{"compound": "Ga₄AlP₅", "space_group": "No. 160", "system": "(112̄0) face, slab thickness = 7.7 Å", "method": "DFT-HSE06", "theoretical band gap [eV]": 1.92}
{"compound": "CoCuSi₂", "space_group": "No. 26", "method": "DFT-PBEsol", "volume [Å³ per atom]": 12.2}
{"compound": "Rb₂SiF₆", "space_group": "No. 225", "system": "(110) face, slab thickness = 9.1 Å", "method": "DFT-r2SCAN", "electron affinity [eV]": 0.89}
{"compound": "GaSb", "system": "(110) face, slab thickness = 8.6 Å", "method": "PBE0@PBE", "theoretical smallest direct gap [eV]": 2.331, "measured": "bulk GaSb (sphalerite, F-43m): band gap 0.7 eV"}
{"compound": "Y₂ScNbO₇", "space_group": "No. 8", "method": "MACE-MPA-0 (machine-learned potential)", "formation energy [eV per atom]": -3.42}
{"compound": "monoclinic InSe", "system": "two-dimensional (2D) nanosheet, 2-layer slab", "method": "PBE+D3(BJ)", "ionization potential [eV]": 5.45}
{"compound": "LaScTa₂O₈", "space_group": "No. 8", "method": "revPBE", "remark": "doubtful: it includes the strain energy of another functional's geometry", "energy of mixing from LaTaO4 and ScTaO4 in the Cmc21 structure [meV/atom]": 6.942}
{"compound": "PbCdSe₂", "space_group": "No. 31", "method": "DFT-PBEsol", "hole mass (harmonic mean over directions) [m_e]": 0.350, "shear modulus (Hill average) [GPa]": 17.07, "Young's modulus (Hill average) [GPa]": 45.66, "Poisson's ratio (Hill average)": 0.337, "longitudinal speed of sound in a polycrystal [km/s]": 3.031}
{"compound": "GaAs", "system": "(110) face, slab thickness = 12.2 Å", "method": "PET-OMAD-S (machine-learned potential)", "surface energy [J/m²]": 0.64, "measured": "surface energy 0.86 J/m² (zinc-blende, (110) face)"}
{"compound": "K₃TaNb₂O₉", "space_group": "No. 38", "system": "neutral interstitial hydrogen, 30-atom supercell", "method": "DFT-r2SCAN", "largest shift of a host atom [Å]": 0.275}
{"compound": "HfZr₂TiN₄", "space_group": "No. 25", "system": "neutral vacant zirconium site (site 2 of 2), 32-atom simulation cell, with respect to the elemental phases", "method": "PET-OMat-S (machine-learned potential)", "formation energy [eV]": 2.96}
{"compound": "GeSiP₂", "space_group": "No. 8", "system": "two-dimensional (2D) nanosheet, 1-layer slab", "method": "DFT (LDA)", "ionization potential [eV]": 5.84}
{"compound": "GeCrTe₃", "space_group": "No. 148", "system": "two-dimensional (2D) nanosheet, 1-layer slab", "method": "PBE+rVV10L+U", "largest spin moment on one atom [μB]": 3.590}
{"compound": "Si₅C₃", "space_group": "No. 215", "system": "neutral carbon-on-silicon antisite defect (next to 4 Si), supercell size: 32 atoms, chemical potential limit: Si-rich", "method": "DFT-PBE", "remark": "doubtful: it includes the strain energy of another functional's geometry", "formation energy [eV]": -3.69}
{"compound": "B₄PN₃", "space_group": "No. 215", "method": "DFT-PBEsol", "static dielectric constant": 8.4}
{"compound": "FePtNi₆", "space_group": "No. 123", "method": "DFT-PBEsol", "lattice constant a [Å]": 3.550, "lattice constant c [Å]": 7.076}